Simulation summary

DFT (r2SCAN) gives a two-dimensional structure of In₃GaSe₃S (biaxially strained in plane by -0.75%) (remark: doubtful) a conduction band minimum below the vacuum level of 4.20 eV.

MACE-MPA-0 (machine-learned potential) gives monoclinic lanthanum scandium oxide (LaScO₃) (P2/m) a wavenumber of the lowest-lying optical phonon at the Brillouin zone centre (negative if imaginary) of -116.4 cm⁻¹.